First-principles data

1. InTeS in P21/c, (110) surface, 8.4 Å film: r²SCAN mean distance to the nearest neighbour 2.610 Å, distance between the film's outermost nuclei 6.739 Å, shortest distance between two atoms 2.496 Å
2. tetragonal WIr2In(110) in P4/mmm, t_film = 8.1 Å: r²SCAN mean distance to the nearest neighbour 2.665 Å, distance between the film's outermost nuclei 7.197 Å, shortest distance between two atoms 2.552 Å
3. tetragonal KMnSb(100) in P4/nmm, t_film = 4.5 Å: PBEsol (remark: not the ground state) mean distance to the nearest neighbour 2.858 Å, distance between the film's outermost nuclei 3.075 Å, shortest distance between two atoms 2.600 Å
4. monoclinic In2ZrF6(010) in C2/m, t_film = 11.6 Å: HSE06 mean distance to the nearest neighbour 2.112 Å, distance between the film's outermost nuclei 10.25 Å, shortest distance between two atoms 1.944 Å
5. cubic ZrAu2Ga(110) in Fm-3m, t_film = 4.6 Å: r²SCAN mean distance to the nearest neighbour 2.796 Å, distance between the film's outermost nuclei 2.818 Å, shortest distance between two atoms 2.737 Å
6. tetragonal ScB4(100) in P4/mbm, t_film = 13.8 Å: r²SCAN mean distance to the nearest neighbour 1.821 Å, distance between the film's outermost nuclei 12.88 Å, shortest distance between two atoms 1.575 Å
7. cubic SrCaSi(110) in F-43m, t_film = 5.2 Å: HSE06 mean distance to the nearest neighbour 3.005 Å, distance between the film's outermost nuclei 3.017 Å, shortest distance between two atoms 2.933 Å
8. NiSnO3 in R-3, (0001) surface, 9.2 Å film: r²SCAN mean distance to the nearest neighbour 1.990 Å, distance between the film's outermost nuclei 7.089 Å, shortest distance between two atoms 1.926 Å